DFT results

Q: What does PBEsol give for Al2Cu2S2TeSe (Cm)?
A: The Debye temperature from elastic wave velocities is 280.0 K.

Task: estimate the GAM result for Sc2O2Se (P-3m1).
Answer: Debye temperature from elastic wave velocities 493.1 K